DFT results

We ran DFT-PBE on rhombohedral GeTe (11-20) (4.2 Å film) and found that its mean distance to the nearest neighbour is 2.797 Å, its distance between the film's outermost nuclei is 2.195 Å and its shortest distance between two atoms is 2.797 Å.